- cubic NbTiF6 (Fm-3m): r2SCAN (remark: doubtful: two programs disagree under PBEsol) largest on-site spin moment 1.214 μB
- rhombohedral V3Zr3HfN7 (R3m): PET-OMAD-S (machine-learned potential) elastic constant C44 180.4 GPa, Voigt-Reuss-Hill Poisson ratio ν_VRH 0.278
- monoclinic BiLaO4 (P21/c), germanium substituting for bismuth, 1-in-4 replacement: PBEsol cell spin magnetic moment 1 μB, largest on-site spin moment 0.171 μB
- SrPdAgAs2 (P4/nmm), (100) surface, 6.6 Å film: r2SCAN D(E) averaged from about 0.2 eV below to about 0.2 eV above E_F 0.670 states/eV per atom
- orthorhombic CuFrO2 (100) (Cmcm), 5.5 Å thick layer: HSE06 ionisation energy 4.18 eV
- tetragonal CuAgLaGe2 (I-4m2), neutral interstitial lanthanum, 25 atoms/cell: HSE06 D(E) averaged from about 0.4 eV below to about 0.4 eV above E_F 0.241 states/eV per atom
- trigonal Pt3HfMg2 (10-10) (P-3m1), 11.8 Å thick layer: rev-vdW-DF2 (remark: doubtful: it includes the strain energy of another functional's geometry) surface energy 1.76 J m-2
- Mg3ZnO4 (C2/m): r2SCAN lattice constant a 17.95 Å, lattice constant b 3.480 Å, lattice parameter c 6.013 Å
- orthorhombic ZnCdS2 (Pna21): r2SCAN calculated smallest valence-to-conduction band gap at the same k-point 2.072 eV
- hexagonal Al6ZrSc2 (P6/mmm), neutral aluminum antisite on the zirconium site, 54-atom host supercell, chemical potentials taken from the elemental phases: PBEsol E_f 1.51 eV
- Lu4PtCd (F-43m), neutral Cd vacancy, 24-atom cell, from the pure elements: WC (remark: doubtful: it includes the strain energy of another functional's geometry) E_f 2.32 eV
- orthorhombic CdTlSb (010) (Pnma), 7.4 Å thick layer: r2SCAN+SOC E_vac − E_CBM 4.07 eV
- Ag7CuAu (Cm): PBEsol volume 16.1 Å^3/atom
- monoclinic PtSn3S8 (P2/m): rev-vdW-DF2 harmonic average of the effective mass of holes over crystal directions 0.621 m_e
- orthorhombic InScSi2O7 (Imma): r2SCAN (remark: doubtful: the cell and its end members may not have kept one structure) In2Si2O7–Sc2Si2O7 mixing energy (Fd-3m endmembers as reference) 10.57 meV per atom
- MgBrAt (C2/m), sheet, 1 layer: optPBE-vdW E_vac − E_CBM 2.95 eV
- monoclinic CdMg2HgTe4 (Cm): HSE06 calculated VBM–CBM gap 1.38 eV
- monoclinic PtHf3Se8 (C2/m), neutral hydrogen interstitial defect, 36-atom host supercell, chemical potentials taken from the elemental phases: PBEsol (remark: doubtful: it includes the strain energy of another functional's geometry) E_f 0.68 eV
- In4S5Br, sheet, far pair: PBEsol (remark: doubtful) ionisation energy 4.57 eV
- La2RhSi3 (P6/mmm), Ga substituting for Si, 1 in 12: N12 substitution energy E_sub 0.64 eV
- orthorhombic VTaO5 (Pmc21): TM calculated widest band gap in the vicinity of the Fermi level 1.752 eV, calculated energy gap between occupied and unoccupied states 1.752 eV
- rhombohedral GaSc3O6 (R-3): DSH calculated widest band gap in the vicinity of the Fermi level 7.834 eV, calculated energy gap between occupied and unoccupied states 7.834 eV
- tetragonal BeCN2 (I-4m2): HSE06 calculated widest band gap in the vicinity of the Fermi level 5.008 eV, calculated energy gap between occupied and unoccupied states 5.008 eV
- WC-type ZrSe: PET-OMAD-S (machine-learned potential) isotropic shear modulus μ (Hill approximation) 77.76 GPa, modulus of elasticity (Hill average) 191.9 GPa, elastic constant C11 182.1 GPa, elastic constant C12 64.89 GPa, elastic constant C13 91.48 GPa, elastic constant C33 240.9 GPa